DFT results

## monoclinic Br6Ca2Hg [No. 12]
r2SCAN+rVV10 results
electrons per atom (filled shells, Hg 5d): 10
band centre from the valence band top (filled shells, Hg 5d): -5.41 eV
electrons per atom (filled shells, Br 4p): 5.6
band centre from the valence band top (filled shells, Br 4p): -1.45 eV